DFT results

HSE06 on r2SCAN geometries gives a Zn atom (bonded to 4 O; 3.39 Å from the defect) at an O vacancy (charge +2; the missing O was bonded to 1 In, 1 Ga and 1 Zn; nearest metals Zn at 2.0 Å, In at 2.3 Å, Ga at 2.5 Å, Zn at 3.1 Å and In at 3.3 Å) in amorphous InGaZnO4 (cooled at 270 K/ps) (remark: such values missed their lab check; a learned potential made the glass; the sign means little, as η is near 1) a ⁶⁷Zn NMR quadrupolar coupling parameter C_Q of -35.4 MHz.